Calculated properties

crystal, functional, result
Fm-3m TiN(100) on Pm-3m ScAl3(100), r²SCAN+rVV10, work of separation W_sep 2.33 J/m2; shortest nearest-neighbour distance across the interface 2.31 Å; Φ(film) − Φ(substrate) -1.02 eV
tetragonal RbN3(001) covered by cubic GaSb(100), r²SCAN+rVV10 with HSE06 band edges, valence band lineup (film measured from the substrate) 2.52 eV; conduction band lineup (film measured from the substrate) -2.43 eV